First-principles data

polar o-HfO2 with 3.12% of the cations replaced by Ba and 1.56% of the O sites left vacant as compensation, film orientation (001), -1% biaxial strain, Hf31BaO63 simulation cell, one quasi-random structure / r2SCAN+rVV10 / effective coordination number of barium 6.9 / average bond length lav of Ba 2.581 Å / effective coordination number of hafnium 6.7 / average bond length lav of Hf 2.121 Å / effective coordination number of oxygen 3.3 / average bond length lav of O 2.121 Å
superlattice of alternating (001) layers of perovskite SrTiO3 and BaZrO3, alternating 2 and 2 cation planes, zero stress, space group Pc / r2SCAN+rVV10 (remark: not checked against measurements) / Ba effective coordination number 11.0 / largest Ba displacement magnitude u_max from ideal positions 0.24 Å / mean distance between titanium and its coordinating neighbours 1.914 Å / d_min of Ti bonds 1.845 Å / Ti effective coordination number 4.7 / largest Ti displacement magnitude u_max from ideal positions 0.27 Å
P21/c monoclinic phase of Hf0.5Zr0.5O2 with Ba dopants at 6.25% of cation sites and charge-neutralizing O vacancies at 3.12% of sites, cell and ions relaxed to zero stress, single Hf15Zr15Ba2O62 SQS cell / r2SCAN+rVV10 / effective coordination number of barium 5.8 / average bond length lav of Ba 2.569 Å / effective coordination number of hafnium 6.6 / average bond length lav of Hf 2.124 Å / effective coordination number of zirconium 6.5 / average bond length lav of Zr 2.136 Å
Ba-doped Sr2TiO4 (Ruddlesden-Popper phase, 2 Sr replaced per 4 formula units), lowest arrangement found, stress-free, space group Pmma / r2SCAN+rVV10 (remark: not checked against measurements) / Ba effective coordination number 8.9 / largest Ba displacement magnitude u_max from ideal positions 0.06 Å / mean distance between titanium and its coordinating neighbours 1.962 Å / d_min of Ti bonds 1.950 Å / Ti effective coordination number 6 / largest Ti displacement magnitude u_max from ideal positions 0.08 Å